Computed values

Calculations on Ba4Ag2Mn2O2(AsO3)(AsO4)3 [P1] with HSE yield a calculated direct band gap of 2.77 eV.
Calculations on K$_{3}$NpSe$_{6}$V$_{2}$ [#12] with r2SCAN+rVV10 yield an occupied V 3d band center relative to the Fermi level of -1.35 eV, an electron occupation of the 4p subshell per selenium atom of 4.8 and an occupied Se 4p band center relative to the Fermi level of -2.71 eV.